Computed values

We ran r²SCAN on Cr2PAs (P-6m2) and found that its density of states within about 0.2 eV of the Fermi level is 0.528 states/eV per atom, its mean Fermi velocity is 4.476 10⁵ m/s, its spin polarisation near the Fermi level is 40.87 % and its largest spin moment on one atom is 2.851 μB.